First-principles data

orthorhombic beryllium carbonate (Ama2, No. 40) by a fit to the RPA's screening (on r2SCAN's bands) → inverse range of the dielectric screening 1.42 Å⁻¹
hexagonal Ca2CuZn2As3 (P6_3/mmc, No. 194) by a fit to the RPA's screening (on r2SCAN's bands) → inverse range of the dielectric screening 1.24 Å⁻¹
monoclinic potassium hydrogen sulfide (P2_1/m, No. 11) by a fit to the RPA's screening (on r2SCAN's bands) → inverse range of the dielectric screening 1.22 Å⁻¹
Ca2BeN2 (I4/mmm) by a fit to the RPA's screening (on r2SCAN's bands) → inverse range of the dielectric screening 1.33 Å⁻¹